Task: estimate the hybrid DFT (HSE06) result for the Ga<sub>As</sub>–Te<sub>As</sub> complex in zinc blende GaAs (lowest-energy structure taken separately for each charge).
Answer: transition level above the valence band top at a hydrostatic volume change of -1.5% (0/-1) 0.541 eV, transition level above the valence band top at a hydrostatic volume change of +1.5% (0/-1) 0.533 eV, transition level above the valence band top at -2% biaxial strain in the (001) plane in the most favourable orientation (0/-1) 0.518 eV, transition level above the valence band top at +2% biaxial strain in the (001) plane in the most favourable orientation (0/-1) 0.433 eV, transition level above the valence band top at -1% strain under uniaxial stress along [110] in the most favourable orientation (0/-1) 0.519 eV and transition level above the valence band top at +1% strain under uniaxial stress along [110] in the most favourable orientation (0/-1) 0.519 eV